First-principles data

cubic WN (space group Pm3̄m, No. 221), Fe interstitial defect
functional: optB86b-vdW on r2SCAN geometries
remark: not checked against measurements
dissolution energy of Fe, referenced to bulk Fe: 0.39 eV

Mo_i in amorphous Hf₂Si₂O₅N₂, +5 charge state, Fermi level at the middle of the gap, averaged over supercells using the most stable site in each
functional: PBEsol on r2SCAN geometries
remark: not checked against measurements; a learned potential made the glass
E_sol (ref. bulk Mo): 4.73 eV
solution energy relative to an isolated Mo atom: -2.39 eV